Mg6PtAg2 (P-3m1) / r2SCAN / average net Bader charge per Mg atom: 1.39 e / average net Bader charge per Pt atom: -2.73 e / average net Bader charge per Ag atom: -2.79 e
DyCoSi (Pnma, no. 62) / r2SCAN / ε$_1$ at 633 nm: 7.7 / Im(ε) at 633 nm: 15